Calculated properties

compound & system & theory & remark & result \\
\hline
cleavage of the Ge–Ge bond in Ge(GeH$_{3}$)$_{2}$F-GeH$_{3}$ (Ge cluster model) by HF in aqueous solution & reactants plus 3 explicit H2O, etchant conc. 1 M, direct non-adduct route & ωB97M-V/SMD//B3LYP-D4 & this method missed its lab check & Gibbs free energy of the reactant complex relative to the separated reactants at 25 °C 23.3 kJ/mol; Gibbs energy at 25 °C of the activated complex (forming Ge···F, breaking Ge···Ge, transfer of 4 H) minus that of the isolated reactants 145.7 kJ/mol; Gibbs energy ΔG of the post-reactive complex relative to the reactants at infinite separation (25 °C) 11.0 kJ/mol \\
Sn-N bond-breaking reaction in wet etching of an oxidized tin nitride surface (modeled as the cluster Sn(OH)$_{3}$-NHSn(OH)$_{3}$) by aqueous HF & 3 extra explicit H2O, [etchant] = 1 M, incoming ligand coordinates to the metal first & PBE0-D3(BJ)/SMD//B3LYP-D4 & this method missed its lab check; includes the metal's uptake of water; the metal may hold too few waters; forms with a further bridge, which can be much lower, were left out & Gibbs free energy of the reactant complex relative to the separated reactants at 25 °C -76.3 kJ/mol; G(TS1) − G(separated reactants) at 25 °C (forming Sn–F and breaking Sn–O with H transfer) -53.1 kJ/mol; relative Gibbs energy ΔG of the intermediate (bond uncleaved, incoming non-water group bound to the metal, 25 °C, separated reactants as zero) -103.6 kJ/mol; ΔG of TS2 vs. separated reactants (Sn–N cleavage, 25 °C) -49.7 kJ/mol; Gibbs energy ΔG of the post-reactive complex relative to the reactants at infinite separation (25 °C) -105.8 kJ/mol \\
H$_{3}$O⁺-assisted cleavage of the Si–N bond of Si(NH$_{2}$)$_{3}$-NHSi(NH$_{2}$)$_{3}$ (a Si3N4 model cluster) by HF in water & 3 additional explicit water molecules, 1 M preassociated etchant, associative pathway & PBE0-D3(BJ)/SMD//B3LYP-D4 & this method missed its lab check & Gibbs free energy of the reactant complex relative to the separated reactants at 25 °C -85.1 kJ/mol; activation free energy from the separated reactants to the first transition state (Si–F bond formation) at 25 °C -58.0 kJ/mol; G(first intermediate, adduct) − G(separated reactants) at 25 °C -123.8 kJ/mol; Gibbs free energy change from the isolated reactants to the second transition state (hydrogen transfer) at 25 °C -103.4 kJ/mol; Gibbs free energy change from the separated reactants to the second intermediate, an adduct, at 25 °C -138.3 kJ/mol; free energy of the Si–O bond-forming transition state TS3 relative to the isolated reactants at 25 °C -82.3 kJ/mol \\
aqueous oxidation of the Si-C bond of SiF3-CH3 (a cluster model of a low-k organosilicate) by HO2⁻ & stepwise oxidation mechanism, 3 additional explicit waters, etchant concentration 1 mol/L & r2SCAN-D4/SMD//B3LYP-D4 & this method missed its lab check & Gibbs free energy of the reactant complex relative to the separated reactants at 25 °C 30.0 kJ/mol; ΔG(INT) vs. separated reactants (adduct, 25 °C) -23.5 kJ/mol; Gibbs energy of the second transition state relative to the separated reactants (Si-O forms, C-O forms, Si-C breaks, O-O breaks and H transfer, 25 °C) 26.3 kJ/mol; Gibbs energy ΔG of the post-reactive complex relative to the reactants at infinite separation (25 °C) -377.7 kJ/mol \\